Compound; Symmetry; System; Method; Result
K4SnPbSe2Te2; Pm; -; DD-r2SCANH; calculated band gap 1.89 eV
rhombohedral BaGdO2(11-20) slab; R-3m, #166; 5.3 Å film; HSE06; work function 2.46 eV